First-principles data

Calculations on HfTiVTe₆ [#156] with r2SCAN+rVV10 yield a total magnetic moment per atom of 0.14 μB/atom.
Calculations on As₃Te₂S₂ [#12] with PET-MAD-S 1.6 (machine-learned potential) yield a volume of 26.2 Å^3/atom.
With r²SCAN, we obtain for NbCrPt6 [P4/mmm] a volume of 15.3 Å^3/atom.
With PET-MAD-S 1.6 (machine-learned potential), we obtain for Sn₃ZnS₄ [#166] a volume of 22.3 Å^3/atom.
Calculations on ScAgGe₂ [#129] with r²SCAN yield a ρ_calc of 6.836 g cm⁻³, a ⟨dNN⟩ of 2.787 Å, a cell parameter a of 3.956 Å, a cell parameter along the c axis of 9.256 Å and a mean distance between the scandium site and the 12 closest atoms of 2.981 Å.
With SCAN, we obtain for K4ThSe4 [C2/m] an electron effective mass m* of 0.54 m_0.
Calculations on Fe₅Ir [#65] with r²SCAN yield a total magnetic moment per atom of 2.46 μB/atom.
Calculations on Co₆PtGe₄ [#156] with PET-OMat-S (machine-learned potential) yield a GH of 42.01 GPa, a Young's modulus (Voigt–Reuss–Hill average) of 115.6 GPa, an elastic stiffness constant C11 of 239.0 GPa, an elastic stiffness constant C12 of 153.2 GPa, an elastic stiffness constant C13 of 115.8 GPa and an elastic stiffness constant C33 of 180.5 GPa.
Calculations on NpRh₂Ge₂ [#139] (biaxially strained by +1.5% in the (110) plane) with HSE06 yield a total magnetic moment per atom of 0.85 μB/atom.
Calculations on LiAgIn2Se4 [I-4] with HSE06 yield an E_f of -0.78 eV per atom.
Calculations on YP₅ (yttrium pentaphosphide) [#11] with HSE06 yield a minimum distance from P to its nearest neighbors of 2.153 Å and a first-shell P bond distance (max.) of 2.196 Å.
Calculations on Sc4InGaC2 [R-3m] with HSE06 yield an E_f of -0.69 eV per atom.
With r²SCAN, we obtain for Ag₄Al₃GaTe₈ [#8] (-3% strain applied along the [001] axis) a cell parameter a of 12.80 Å, a b-axis lattice constant of 8.878 Å, a cell parameter along the c axis of 8.638 Å, a ρ_calc of 5.421 g cm⁻³, a ⟨dNN⟩ of 2.608 Å and a minimum distance from Ag to its nearest neighbors of 2.725 Å.
With PBEsol+DMFT, we obtain for Sc4FeAl3 [P4/mmm] (+0.8% biaxial strain in the (001) plane) a calculated electronic band gap of 0.00 eV.
Calculations on Ca2AsI [P3m1] (+2.25% shear strain between [0001] and [1-100]) with r²SCAN (remark: doubtful) yield a directionally averaged hole effective mass (harmonic mean) of 1.085 m_0.
Calculations on kesterite Cu2ZnGeS4 [I-4] with optB88-vdW yield an electron effective mass m* of 0.10 m_0.
Calculations on MgZn₂F₆ [#162] with CHGNet 0.3.0 (machine-learned potential) yield a GH of 34.39 GPa, a Young's modulus (Voigt–Reuss–Hill average) of 91.74 GPa, an elastic stiffness constant C11 of 141.6 GPa, an elastic stiffness constant C12 of 82.06 GPa, an elastic stiffness constant C13 of 70.64 GPa and an elastic stiffness constant C33 of 110.5 GPa.
With SCAN, we obtain for IrRhPt₄Al₈ [#10] a density of electronic states g(E) within roughly 0.4 eV on either side of the Fermi level of 0.147 states/eV per atom.
Calculations on HfV₅Cr₂ [#139] with r²SCAN yield a compression modulus of 186 GPa.
Calculations on AlBNAs [P3m1] with r2SCAN+rVV10 yield an E_f of -0.23 eV per atom.
With LDA, we obtain for VWCN [#156] (lattice parameters set to NbWCN values) a calculated electronic band gap of 0.00 eV.
With SevenNet-0 (machine-learned potential), we obtain for K₂PbTa₂O₇ [#139] a GH of 51.19 GPa, a Young's modulus (Voigt–Reuss–Hill average) of 130.8 GPa, an elastic stiffness constant C11 of 262.3 GPa, an elastic stiffness constant C12 of 53.13 GPa, an elastic stiffness constant C13 of 49.73 GPa and an elastic stiffness constant C33 of 116.2 GPa.
With TPSSh, we obtain for CuCNSe [#186] (lattice parameters set to CuCNS values) a calculated electronic band gap of 2.40 eV.
With HSE06@PBE, we obtain for Hf₃ZrO₈ [#121] (biaxially strained by -1% in the (001) plane) a calculated electronic band gap of 6.48 eV.